| compound | space group | system | method | remark | result |
|---|---|---|---|---|---|
| CsF<sub>2</sub> | I4/mmm, No. 139 | potassium atom occupying a cesium lattice site (K<sub>Cs</sub>), 12.5% K-doped | optB88-vdW | - | DOS near E<sub>F</sub> (about ±0.4 eV) 0.573 states/eV per atom |
| fct CoPt | - | manganese atom occupying a cobalt lattice site (Mn<sub>Co</sub>), 25% Mn-doped | PBEsol | - | DOS near E<sub>F</sub> (about ±0.4 eV) 1.108 states/eV per atom; spin polarisation near the Fermi level -31.18 %; total spin magnetic moment of the cell 10.12 Bohr magnetons; largest on-site spin moment 3.296 Bohr magnetons |
| CrB-type NiB | - | phosphorus atom occupying a boron lattice site (P<sub>B</sub>), 1-in-12 replacement | PBEsol+U | - | DOS near E<sub>F</sub> (about ±0.4 eV) 0.309 states/eV per atom |
| Ba<sub>8</sub>Au<sub>2</sub>AgP | P2/m, No. 10 | - | optB88-vdW | - | DOS near E<sub>F</sub> (about ±0.4 eV) 0.882 states/eV per atom |
| BaCaZnIn | F-43m | Hf substituting for Ca, 1 in 8 | r2SCAN | doubtful | DOS near E<sub>F</sub> (about ±0.4 eV) 0.639 states/eV per atom |
| PdAl<sub>2</sub> | Fm-3m, No. 225 | antimony atom occupying an aluminum lattice site (Sb<sub>Al</sub>), 1-in-32 replacement | r²SCAN+rVV10 | doubtful | DOS near E<sub>F</sub> (about ±0.4 eV) 0.318 states/eV per atom |
| CaPd<sub>4</sub>Au<sub>8</sub> | C2/m, No. 12 | neutral interstitial oxygen (O<sub>i</sub>), 26-atom host supercell | TM | doubtful | DOS near E<sub>F</sub> (about ±0.4 eV) 0.396 states/eV per atom |
| Ti2Ni3 | C2/m | - | r²SCAN+rVV10 | - | DOS near E<sub>F</sub> (about ±0.4 eV) 0.797 states/eV per atom |
| Sr<sub>3</sub>MgHf<sub>2</sub>Zr<sub>2</sub>Sb<sub>8</sub> | C2/m, No. 12 | - | HSE06 | doubtful | DOS near E<sub>F</sub> (about ±0.4 eV) 0.155 states/eV per atom |
| KCr4O8 | I4/m | neutral Cr vacancy, 26-atom cell | HSE06 | - | DOS near E<sub>F</sub> (about ±0.4 eV) 0.024 states/eV per atom; spin polarisation near the Fermi level 100 %; total spin magnetic moment of the cell 12 Bohr magnetons; largest on-site spin moment 1.911 Bohr magnetons |
| Pd<sub>2</sub>AuSn<sub>4</sub> | R-3m, No. 166 | neutral antisite tin on the gold sublattice (Sn<sub>Au</sub>), 28-atom host supercell | OFR2 | - | DOS near E<sub>F</sub> (about ±0.4 eV) 0.355 states/eV per atom |
| Rh<sub>3</sub>S<sub>8</sub> | R-3, No. 148 | - | PBEsol | - | DOS near E<sub>F</sub> (about ±0.4 eV) 0.359 states/eV per atom |
| TaMoS<sub>3</sub>Se | R3m, No. 160 | neutral selenium monovacancy (V<sub>Se</sub>), 24-atom host supercell | r2SCAN | doubtful: the cells may differ in a second way, such as a distortion that only some of them made, so their differences needn't come from the stated change | DOS near E<sub>F</sub> (about ±0.4 eV) 0.428 states/eV per atom |
| BaSrAu<sub>4</sub> | P6/mmm, No. 191 | neutral antisite strontium on the barium sublattice (Sr<sub>Ba</sub>), 24-atom host supercell | PBEsol | - | DOS near E<sub>F</sub> (about ±0.4 eV) 0.340 states/eV per atom |
| MgAg<sub>2</sub>TeSe<sub>4</sub> | Imma, No. 74 | - | HSE06 | - | DOS near E<sub>F</sub> (about ±0.4 eV) 0.125 states/eV per atom |
| Ba<sub>3</sub>Hg<sub>10</sub>In | C2/m, No. 12 | - | PBEsol | - | DOS near E<sub>F</sub> (about ±0.4 eV) 0.490 states/eV per atom |
| CoPdSi<sub>4</sub> | R-3m, No. 166 | neutral palladium monovacancy (V<sub>Pd</sub>), 24-atom host supercell | HSE06 | - | DOS near E<sub>F</sub> (about ±0.4 eV) 0.192 states/eV per atom |
| fluorite-type AuIn<sub>2</sub> | - | molybdenum atom occupying a gold lattice site (Mo<sub>Au</sub>), 1-in-8 replacement | HSEsol | - | DOS near E<sub>F</sub> (about ±0.4 eV) 0.317 states/eV per atom |
| Co<sub>2</sub>Ni<sub>3</sub> | C2/m, No. 12 | - | r²SCAN+rVV10 | - | DOS near E<sub>F</sub> (about ±0.4 eV) 0.922 states/eV per atom; spin polarisation near the Fermi level -70.52 %; largest on-site spin moment 1.985 Bohr magnetons |
| MgTaRuCo | F-43m | - | HISS | - | DOS near E<sub>F</sub> (about ±0.4 eV) 0.054 states/eV per atom |
| Cs<sub>2</sub>NbBr<sub>2</sub>I<sub>4</sub> | I4/mmm, No. 139 | - | PBEsol | - | DOS near E<sub>F</sub> (about ±0.4 eV) 0.750 states/eV per atom |
| CaMgAl4 | F-43m | neutral Mg-on-Al antisite, 48-atom cell | r²SCAN+D3(BJ) | - | DOS near E<sub>F</sub> (about ±0.4 eV) 0.468 states/eV per atom |
| Ni3In | Pm-3m | Ge substituting for In, 25% Ge | r2SCAN | - | DOS near E<sub>F</sub> (about ±0.4 eV) 0.731 states/eV per atom; spin polarisation near the Fermi level -44.58 %; total spin magnetic moment of the cell 3.013 Bohr magnetons; largest on-site spin moment 0.283 Bohr magnetons |
| Sc<sub>4</sub>CoPd<sub>2</sub>Zn | R-3m, No. 166 | neutral cobalt monovacancy (V<sub>Co</sub>), 32-atom host supercell | HSE06 | - | DOS near E<sub>F</sub> (about ±0.4 eV) 0.495 states/eV per atom |